First-principles data

- bare Ru(0001), reaction [C2H3O2]* + Ru(PhEt)(Et-chd) → [C2H3O2]Ru(PhEt)* + Et-chd (Ru(PhEt)(Et-chd) = (1-ethyl-1,4-cyclohexadiene)(ethylbenzene)ruthenium) at a full inhibitor layer of acetic acid (bound by AcOH → C2H3O2* + ½ H2; 7.6 per nm²), 1.57 nm² cell: rev-vdW-DF2//r²SCAN+rVV10 (remark: not checked against measurements; a higher saddle may lie on the way; from a constrained structure, not a true saddle) apparent barrier (transition state vs. separated reactants) 3.13 eV, transition-state energy relative to the adsorbed state 3.58 eV
- c-silicon, pair made of Sn on a lattice site and an interstitial H atom, charge 0, spin 1/2, about C3v symmetry, nucleus: Si with 4 Si at 2.34 to 2.36 Å and 1 H at 2.69 Å, 3.84 Å from the atom with the most spin, mean of 3 alike: HSE06 (remark: this charge is never the stable one; sensitive to the k-mesh; rough, as it's sensitive to the k-mesh; the isotropic part lacks core polarization) isotropic ²⁹Si hyperfine parameter A_iso -36.0 MHz, anisotropic ²⁹Si hyperfine constant b (A∥ = a + 2b) -4.91 MHz
- H-transfer step from adsorbed CHCHCHCH(C)O to the Mo(111) surface, CHCHCHCH(C)O* → CHCCHCH(C)O* + H*: harmonic transition-state theory on optB88-vdW//rev-vdW-DF2 (remark: the same calculation in rev-vdW-DF2 missed its lab check on barriers) log10 of the rate constant of the forward reaction in s⁻¹ at 200 °C 4.9, log10 of the rate constant of the forward reaction in s⁻¹ at 300 °C 6.4, log10 of the rate constant of the forward reaction in s⁻¹ at 400 °C 7.4, common logarithm of the rate constant of the back reaction in s⁻¹ per site, at 300 °C and unit coverages 5.7
- monoclinic hafnia (#14), pair made of an interstitial H atom and an interstitial H atom, net spin 0 μB at charge 0 and 1 μB at charge -1: HSE06 (remark: one charge is never the lowest (negative U); the host also self-traps holes; such energies were too low in their lab check) vertical emission energy for recombination of a valence band hole with the defect in charge state -1 4.02 eV
- low-density non-crystalline InGaZnO4 (mass density 5.24 g/cm³), O atom (bonded to 1 In, 1 Ga and 1 Zn; 3.48 Å from the defect) at an O vacancy holding one H (charge +1; as H on metal; the missing O was bonded to 2 Ga and 2 Zn; nearest metals Ga at 1.8 Å, Ga at 1.9 Å, Zn at 2.6 Å, Zn at 3.3 Å and Zn at 3.6 Å): LAK on r²SCAN geometries (remark: such values missed their lab check; a learned potential made the glass) electric quadrupole coupling constant C_Q of the O-17 nucleus 4.57 MHz
- α-quartz silicon dioxide (#154), pair made of substitutional Al on the Si site and substitutional C on the O site, charge +3, C1 symmetry, local vibrational mode: the only one, mainly a stretch of O-C: r²SCAN (remark: its lab check passed, but had no case like this; the structure may be metastable in r2SCAN) harmonic vibrational frequency 2340 cm^-1, ω_harm (¹²C → ¹³C at the defect's C) 2286 cm^-1, ¹⁸O-labelled mode wavenumber in the harmonic approximation (label replacing one ¹⁶O at 1.12 Å from the C of the defect) 2286 cm^-1